CdPbOCl2 (P2_1/c) | r²SCAN | centre of the most intense infrared absorption band 355 cm⁻¹ | infrared intensity IIR of the strongest IR-active phonon 600 km/mol | total infrared absorption intensity 1795 km/mol | largest ωLO among the polar modes 505 cm⁻¹
ordered Rb0.5Li0.5Cl (Cmcm) | r2SCAN and r2SCAN+rVV10 | largest ωLO among the polar modes 426 cm⁻¹
SnBa2Se2S2 (P2_1/m) | r2SCAN+rVV10 | ΔHf -1.67 eV/atom
PdK2Se2 (Immm) | r2SCAN with spin–orbit coupling (remark: The undoped crystal's own electrons and holes change the coefficient by 10 μV/K or more up to 10¹⁹ per cm³ at 900 K, and the second set's often at heavier doping and lower temperature too. Those values, of which some even have their sign reversed, hang on the gap, and on giving electrons and holes the same relaxation time. r2SCAN usually makes a gap too narrow. HSE06 gives these bands a gap of 1.62 eV) | undoped electrical conductivity over relaxation time along the a axis at 600 K 0.0021 ×10¹⁸ per Ω m s | undoped electrical conductivity over relaxation time along the a axis at 900 K 0.10 ×10¹⁸ per Ω m s | σbb/τ at zero doping and T = 600 K 0.0013 ×10¹⁸ per Ω m s | σbb/τ at zero doping and T = 900 K 0.066 ×10¹⁸ per Ω m s | intrinsic σ/τ along c at 600 K 4.1e-05 ×10¹⁸ per Ω m s | intrinsic σ/τ along c at 900 K 0.0016 ×10¹⁸ per Ω m s
potassium nonahydridorhenate (K2ReH9) (P-62m) | r²SCAN | rms vibrational amplitude of potassium along a single axis at T = 0 K 0.068 angstrom | rms vibrational amplitude of rhenium along a single axis at T = 0 K 0.040 angstrom | rms vibrational amplitude of hydrogen along a single axis at T = 0 K 0.150 angstrom
ZnYCsTe3 (Cmcm) | r2SCAN+rVV10 | maximum phonon frequency 203 cm⁻¹ | ωLO,max at Γ 203 cm⁻¹ | mean vibrational frequency 101 cm⁻¹ | Debye characteristic temperature from the first moment of the phonon spectrum 193 K | largest gap in the phonon spectrum 0 cm⁻¹ | zero-point energy 18.8 meV atom⁻¹
MnPSe4 (C2/m), 300 K | r2SCAN+rVV10 (remark: metallic, and in good metals electrons carry most of the heat; the lattice part leaves out scattering by electrons, so may be too high) | lattice thermal conductivity 9.3 W/(m K) | lattice thermal conductivity without isotope scattering 9.5 W/(m K) | lattice thermal conductivity including grain-boundary scattering (100 nm grains) 6.0 W/(m K) | lattice thermal diffusivity 5.1 mm²/s | CV per unit volume 1.82 MJ/(m³ K) | heat-capacity-weighted anharmonic linewidth-to-frequency ratio in percent 1.7
potassium amide (KNH2) (P2_1/m) | r2SCAN+rVV10 | K phonon band center 118 cm⁻¹ | N phonon band center 354 cm⁻¹ | H phonon band center 1534 cm⁻¹